Task: estimate the rev-vdW-DF2 result for the Ir_Mo defect 1.4 Å below the Mo(100) surface (remark: this method missed its lab check on pure metals).
Answer: substitutional energy of Ir at the Mo site (μ_Ir and μ_Mo from the pure solids) 0.20 eV and segregation energy relative to the equivalent site 4.6 Å below the surface (negative if this site is favored) 0.14 eV

Task: estimate the harmonic transition-state theory on rev-vdW-DF2 result for CH₃CNC(CH₂)CH₂* → CH₃CNC(CH)CH₂* + H* on θ-CuAl₂(101) (Al/Cu-terminated) (remark: this method missed its lab check on barriers; the surface itself rearranges).
Answer: log₁₀ of the forward rate constant k_f (s⁻¹) at 200 °C -1.5, log₁₀ of the forward rate constant k_f (s⁻¹) at 300 °C 1.0, log₁₀ of the forward rate constant k_f (s⁻¹) at 400 °C 2.8 and 300 °C reverse rate constant per site at unit coverages, log10(k/s⁻¹) 5.8

Task: estimate the PBEsol result for boundary diffusion of Co in hcp Ru along the (112̄1)[11̄00] symmetric tilt boundary (remark: the same calculation in r2SCAN missed its lab check).
Answer: Arrhenius activation energy for diffusion along [11̄00], including any point-defect formation term 3.68 eV, Arrhenius activation energy for diffusion along [112̄6̄], including any point-defect formation term 3.68 eV, change in diffusion activation energy from bulk to boundary (direction of lowest activation energy) -1.52 eV and difference between grain-boundary and bulk activation energies plus segregation energy (lowest-barrier direction) -1.76 eV

Q: What does RPBE-D3//r²SCAN+rVV10 give for C2H4 adsorbed on bare hexagonal La2O3(0001) (coverage 0.83 per nm², intact)?
A: The adsorption energy (negative if bound) is -0.31 eV.

Q: What does r²SCAN give for diffusion of the pair of substitutional S and a vacancy on Si sites along the coincidence interface of C54 TiSi2(001) with N-terminated wurtzite AlN(000-1) (matched at 4:9 surface cells, rotated by 0.1°, AlN strained by 2.5% and 1.9%, with a the shortest axis and c the longest) (remark: this method missed its lab check; an idealized interface)?
A: The E_m along [110] is 2.15 eV, the in-plane diffusion barrier ⊥ [110] is 2.15 eV, the migration barrier along the easiest direction, referenced to bulk is 1.26 eV and the migration barrier in the easiest direction minus the bulk's, plus the segregation energy is -0.83 eV.

Task: estimate the r²SCAN+rVV10 result for the band of the antisymmetric C-H stretch of CH3 bonded to Si (the 2nd highest in wavenumber of 3 such; 2 modes per cell) at the reacting site after the step SiMe3(NMe2) → SiMe3* + NMe2* on uncovered GaN(101̄0) (1.0 nm² cell) (remark: not checked against measurements; the product may have lower forms).
Answer: infrared intensity per cell for polarization perpendicular to the surface 1.7 km/mol

Task: estimate the HSE06 ΔSCF on r²SCAN geometries result for a Zn atom (neighbours O at 1.90, 1.90, 1.98 and 2.28 Å; nearest metal Ga at 2.92 Å; 2.72 Å from the defect) at interstitial H (charge +1; as a hydroxyl; nearest metals Ga at 2.4 Å, Zn at 2.5 Å, Zn at 2.5 Å, Zn at 2.7 Å and Zn at 2.7 Å) in Ga-Zn-O in the amorphous phase (Ga:Zn at. ratio 1:2) (remark: not checked against measurements; a learned potential made the glass; includes a lasting rearrangement of the glass; without the cell's charged background, about 0.2 eV higher per unit of positive charge).
Answer: ΔE_B(Zn 2p) with respect to the pristine-film Zn average -0.17 eV

Q: What does HSE06 on r²SCAN+rVV10 geometries give for polar orthorhombic (Pca21) HfO₂ with Y on 6.25% of the cation sites and Mo on 3.12% of the cation sites (stress-free, one quasi-random Hf29Y2MoO64 cell, uniform polarization reversal with the polar and spacer layers swapping roles) (remark: not checked against measurements; may be too low, as this method's own top may lie elsewhere; another path to the same state is lower)?
A: The polarisation switching barrier is 36.8 meV per formula unit.

Task: estimate the RPBE//r²SCAN+rVV10 result for the etch step (*Si)2SiBr2 + Br2(g) → (*Si)SiBr3 + *SiBr (Br2 breaking the Si-Si back bond; once the site has reacted with 1 Br2) on Si(100)-(2×1) surface with every surface dimer terminated by one Br per atom (1.18 nm² cell) (remark: not checked against measurements; includes the strain of a crowded layer; one ligand starts as a bridge to another atom).
Answer: initial-state adsorption energy E_ads (negative values indicate binding) 0.12 eV

Task: estimate the r²SCAN result for the Al–B complex (Al_Si–B_Si) in beta-Si₃N₄ (in its lowest form at each charge) (remark: the pair may not be bound; not checked against measurements).
Answer: lowest of the three principal elastic dipole components, charge -2, Fermi level pinned to the VBM (positive = lattice dilation) -5.2 eV, intermediate principal component of the defect elastic dipole in charge state -2, Fermi energy at the valence-band maximum, positive for a defect that expands the host -2.0 eV and most positive principal value of the elastic dipole tensor for charge state -2, Fermi level pinned at the VBM (positive for an expansive defect) -1.0 eV

Task: estimate the r²SCAN molecular dynamics result for a recoiling Al atom in AlF₃ (α-AlF3 structure, bonded to 6 F, 176-atom cell at 0 K, kicked about 3° off [11-20], 38° from pointing at a bonded neighbour, on a line that passes 0.2 Å from the Al atom 4.8 Å ahead, one trajectory after a recoil of 61.6 eV).
Answer: potential energy relative to the perfect crystal at 406.91 fs 20.00 eV and potential energy relative to the perfect crystal at 607.14 fs 15.94 eV

Task: estimate the PBEsol on HSE06 geometries result for the C–Li complex (C_Si–Liᵢ) in alpha-quartz SiO₂ (charge 0, spin 1/2, about C1 symmetry, nucleus: C with 3 O at 1.32 to 1.40 Å, part of the defect and with the most spin).
Answer: isotropic ¹³C hyperfine coupling constant 421 MHz, dipolar ¹³C hyperfine coupling constant T (A∥ = a_iso + 2T) 65.9 MHz and net spin within the atom's Voronoi cell 0.630 electrons

Q: What does HSE06 give for H_i defect in amorphous In-Sc oxide, cation ratio In:Sc = 5:1 (remark: a learned potential made the glass; not checked against measurements)?
A: The σ over sites of the lowest single-hop barrier, proton hopping to another O, charge +1 is 0.26 eV.

Q: What does r²SCAN-D4//ωB97X-D3(BJ) give for the gas-phase protolysis of the iridium amidinate Ir(Me-amd)(CO)₂ by HI to give IrI(CO)₂ + HMe-amd (HMe-amd: N,N'-dimethylacetamidine, Me-amd: N,N'-dimethylacetamidinate) (remark: the same calculation in ωB97M-V missed its lab check on transition metals' reaction enthalpies)?
A: The enthalpy change of the reaction at 298 K is 43.4 kJ/mol.

Q: What does PBE0-D3(BJ)//ωB97X-D3(BJ) give for gaseous Mg(SiMe3)2 (name: bis(trimethylsilyl)magnesium) (remark: not checked against measurements)?
A: The first vertical ionization energy is 6.95 eV, the adiabatic IE is 6.41 eV, the EA_ad is 0.57 eV and the E(neutral) − E(anion) at the anion's equilibrium geometry is 1.17 eV.

Q: What does G0W0@ωB97X-D3(BJ)//ωB97X-D3(BJ) give for gaseous Co(SiH3)(CO)4 (name: tetracarbonyl(silyl)cobalt) (remark: not checked against measurements)?
A: The binding energy of the occupied level numbered 1 from the HOMO, degenerate sets counted once is 8.7 eV, the binding energy of the occupied level numbered 2 from the HOMO, degenerate sets counted once is 10.0 eV, the binding energy of the occupied level numbered 3 from the HOMO, degenerate sets counted once is 10.0 eV, the binding energy of the occupied level numbered 4 from the HOMO, degenerate sets counted once is 12.4 eV, the binding energy of the occupied level numbered 5 from the HOMO, degenerate sets counted once is 15.4 eV and the binding energy of the occupied level numbered 6 from the HOMO, degenerate sets counted once is 15.9 eV.